Calculated properties

| Formula | Symmetry | Method | Remark | Mixing energy relative to Pb3ZnSTe3 and Pb3ZnSSe3 in the Amm2 structure [meV/atom] |
|---|---|---|---|---|
| orthorhombic Pb3ZnSTeSe2 | Amm2, No. 38 | PET-OMAD-S (machine-learned potential) | doubtful: the cell and its end members may not have kept one structure | 28.86 |